First-principles data

CaLaZn₃ (Cmcm) by DFT (r2SCAN) => elastic constant (C11) 39.2 GPa, elastic constant (C12) 31.9 GPa, elastic constant (C13) 35.4 GPa, elastic constant (C22) 73.2 GPa, elastic constant (C23) 36.8 GPa, elastic constant (C33) 90.7 GPa
Sr₃P₄ (Fdd2) by DFT (r2SCAN) => r2SCAN gap without the coupling 1.09 eV
PdP2O6 (Pmna) by GW (G0W0 from r2SCAN) => calculated band gap 5.0 eV
Ba₄Sn₂F (I4/mmm) by DFT (r2SCAN) => permittivity at 633 nm (ε1) 2.0, permittivity at 633 nm (ε2) 10
Sc₄NiGa₁₂ (Im3̄m) by DFT (r2SCAN) => electrons per atom (filled shells, Sc 3d) 2.0, band centre from the Fermi level (filled shells, Sc 3d) -2.38 eV, electrons per atom (filled shells, Ni 3d) 8.9, band centre from the Fermi level (filled shells, Ni 3d) -2.70 eV, electrons per atom (filled shells, Ga 4s) 1.1, band centre from the Fermi level (filled shells, Ga 4s) -6.73 eV
TaNb4Rh5 (P4/mmm) by DFT (r2SCAN) => electrons per atom (filled shells, Ta 5d) 3.8, band centre from the Fermi level (filled shells, Ta 5d) -2.74 eV, electrons per atom (filled shells, Nb 4d) 4.1, band centre from the Fermi level (filled shells, Nb 4d) -2.46 eV, electrons per atom (filled shells, Rh 4d) 8.2, band centre from the Fermi level (filled shells, Rh 4d) -3.02 eV
Ba2PtGa3 (Pmm2) by DFT (r2SCAN) => plasma frequency 2.65 eV, rms Fermi velocity 4.36 ×10⁵ m/s, resistivity times mean free path 36.3 ×10⁻¹⁶ Ω m², lowest plasma frequency 0.82 eV, highest plasma frequency 3.60 eV, resistivity times mean free path along best axis 19.6 ×10⁻¹⁶ Ω m²
C₂₆H₂₀N₄O₁₈Tb₂ (P1̄) by r2SCAN+rVV10 => mean Bader basin volume (N) 9.3 Å³, mean Bader basin volume (H) 4.8 Å³, mean Bader basin volume (Tb) 13.3 Å³, mean Bader basin volume (C) 9.1 Å³, mean Bader basin volume (O) 15.5 Å³
CsRbNaCl₃ (P2₁/m) by r2SCAN+rVV10 => electron density of states mass 0.43 m_e, effective density of conduction states at 300 K 7.1e+18 per cm³, distance to the next conduction band 0.73 eV, hole mass 2.4 m_e, hole density of states mass 4.2 m_e, effective density of valence states at 300 K 2.1e+20 per cm³
EuNbF6 (R-3m) by DFT (r2SCAN) => electrons per atom (filled shells, F 2p) 5.5, band centre from the valence band top (filled shells, F 2p) -7.14 eV
Na₂Mn₂TiSe₆ (C2/m) by DFT (r2SCAN) => magnetic moment 0.0 μB/atom
AuPuF6 (P-1) by hybrid DFT (HSE06) => calculated least direct gap 2.48 eV